Calculated properties

formula; functional; remark; n-type barrier height [eV]; p-type barrier height [eV]
P4/nmm ZrS(001) on Cmcm YBO3(100); r2SCAN+rVV10 with HSE06 band edges; this method failed a lab check: a barrier's change between two metals on one substrate; 2.86; 4.26